DFT results

[DFT-r2SCAN] Co-Ni-Ga compound CoNi6Ga (space group P-6m2), (10-11) surface plane: surface energy per unit area = 2.15 J/m²
[r2SCAN+U+rVV10] yttrium cobalt tin oxide Y2CoSnO6 (space group P21/m): volumetric mass density = 6.30 g cm⁻³, energy above the convex hull of competing phases = 37 meV/atom
[DFT-r2SCAN] MnV11N6H2 (space group Pm): elastic shear modulus = 147 GPa, elastic modulus = 371 GPa
[r2SCAN+rVV10] AgMn2InTe4 (space group I-42m): bulk modulus B_0 = 43 GPa
[DFT-r2SCAN] potassium iron telluride K4FeTe3 (space group P-6m2): V/N = 46.8 Å3/atom
[DFT-r2SCAN] calcium manganese arsenide CaMnAs (space group P4/nmm): formation energy = -0.83 eV/atom
[r2SCAN+rVV10] TlPb2O2I (space group P21/m): formation energy = -1.08 eV/atom
[DFT-r2SCAN] indium zirconium nitride InZrN (space group Pnma): theoretical E_g = 0.00 eV
[DFT-PBEsol] Nb-Mn-Be-Al compound Nb2MnBe2Al (space group Cmcm): volumetric mass density = 6.18 g cm⁻³, density of states at the Fermi energy = 0.66 per eV per atom
[DFT-r2SCAN] Li3YMn2Zr2N6 (space group Pc), (010) surface plane: E_vac − E_VBM = 2.75 eV
[r2SCAN+DMFT at 600 K with a fixed double counting, paramagnetic] L21 Pd2TiIn, double counting: fixed, bands: r2scan, kelvin: 600: gap in the paramagnetic DMFT spectral function = 0.0 eV, mass renormalisation factor within DMFT = 1.21, DMFT-calculated electronic heat capacity coefficient per f.u. = 9.3 mJ/(mol K²), largest PM-state long-lived site magnetic moment along one axis calculated with DMFT = 0.25 Bohr magnetons, largest instantaneous local magnetic moment along one axis from DMFT = 1.58 Bohr magnetons
[G0W0 from HSE06 with spin-orbit coupling] HgSbSe (space group R-3m), start: HSE06: classification margin from one-shot GW = 0.09 eV, signed inversion gap at the G0W0 level (negative when bands are inverted) = 0.09 eV, lasting inversion energy E_inv at the G_0W_0 level = 0.09 eV